Simulation summary

When an iron-on-aluminum substitution (FeAl) in cubic OsAl (space group Pm3̄m, #221) is calculated with DFT (r2SCAN) (remark: not checked against measurements), the dissolution energy of Fe with elemental bulk Fe and Al as reference states is 0.90 eV.

We ran DFT (r2SCAN) on an In atom (bonded to 5 O; 2.98 Å from the defect) at interstitial H (charge -1; as a hydroxyl; nearest metals In at 2.4 Å, In at 2.7 Å, In at 2.7 Å, In at 3.0 Å and Ga at 3.2 Å) in amorphous mixed oxide of indium, gallium and zinc in the atomic proportions 3:1:1 (remark: not checked against measurements; a learned potential made the glass; the structure isn't a minimum in HSE06; it may ionize in a larger cell; metals trap two of the electrons, and in HSE06 such forms are almost never as stable as charge +1; without the cell's charged background, about 0.2 eV higher per unit of positive charge; with the core hole its sign may differ) and found that its In 1s XPS binding energy shift (initial-state approximation) referenced to the mean of all In sites in the defect-free film is -0.09 eV and its In 1s binding energy shift without final-state effects, relative to the same atom in the absence of the defect is 0.11 eV.

When the reaction Zr-O + CH3OH → Zr-OCH3 + H-O of one molecule with one Zr-O bond in amorphous ZrO2 (at one 2.02 Å bond picked for a low transition state, with the attacked Zr bonded to 6 O, and the leaving O to 3 Zr at angles of 130° and 132° to the bond, at the transition state) is calculated with r2SCAN+rVV10 (remark: a learned potential made the glass; other bonds change too; the attacked bond doesn't fully break), the Bader charge on the attacked Zr atom is 2.64 e, the AIM charge on the departing oxygen atom is -1.36 e, the AIM charge on the oxygen atom from the reactant molecule is -1.23 e and the Bader charge of the transferred hydrogen is 0.61 e.

We ran DFT (r2SCAN) on a lanthanum-on-zirconium substitution (LaZr) in orthorhombic zirconium disilicide (ZrSi₂) (space group Cmcm, #63) (Δμ_i ≤ 0 and vacancy E_f ≥ 0 as the only bounds on the rich limits, no limits from other compounds) (remark: not checked against measurements) and found that its defect formation energy of dissolved La, Zr-rich chemical potentials, bulk La reference is 1.43 eV and its defect formation energy of dissolved La, Si-rich chemical potentials, bulk La reference is -0.15 eV.

We ran DFT (r2SCAN) on an O atom (bonded to 1 Ga and 3 Zn; 3.62 Å from the defect) at an O vacancy (charge +2; the missing O was bonded to 2 Ga and 1 Zn; nearest metals Ga at 2.1 Å, Zn at 2.6 Å, Zn at 3.0 Å, Ga at 3.3 Å and Zn at 3.4 Å) in amorphous gallium-zinc oxide (1:5 Ga:Zn) (remark: not checked against measurements; a learned potential made the glass; without the cell's charged background, about 0.2 eV higher per unit of positive charge; with the core hole its sign may differ) and found that its O 1s XPS binding energy shift (initial-state approximation) referenced to the mean of all O sites in the defect-free film is 0.49 eV and its O 1s binding energy shift without final-state effects, relative to the same atom in the absence of the defect is 0.24 eV.

We ran DFT (r2SCAN) on an O atom (bonded to 3 In; to 3 In and 1 Zn without the defect; 3.40 Å from the defect) at interstitial H (charge +1; as a hydroxyl; nearest metals In at 2.6 Å, Zn at 2.6 Å, In at 2.7 Å, In at 2.7 Å and In at 3.0 Å) in amorphous In-Zn oxide (In:Zn = 2:1) (remark: such values missed their lab check; a learned potential made the glass; includes a lasting rearrangement of the glass) and found that its ¹⁷O quadrupolar coupling constant C_Q is 3.06 MHz and its quadrupolar asymmetry is 0.51.

We ran PW6B95-D3(BJ)//ωB97X-D3(BJ) on gas-phase protolytic ligand exchange between SnCl₄ and HN(CH₃)₂ forming Sn(N(CH₃)₂)Cl₃ and HCl and found that its reaction enthalpy ΔH_r (298 K) is 65.2 kJ/mol.

When antipolar orthorhombic (Pbca) ZrO₂ doped with 6.25 cat.% Sr, charge-compensated by oxygen vacancies on 3.12% of the O sites (in-plane cell vectors of the polar phase's (001) plane scaled by 0% biaxial strain, own orientation of lowest energy, one special quasi-random Zr₃₀Sr₂O₆₂ cell) is calculated with r2SCAN+rVV10, the Sr effective coordination number is 7.1, the d_mean(Sr), bond length is 2.523 angstrom, the Zr effective coordination number is 6.6, the d_mean(Zr), bond length is 2.143 angstrom, the O effective coordination number is 3.3 and the d_mean(O), bond length is 2.145 angstrom.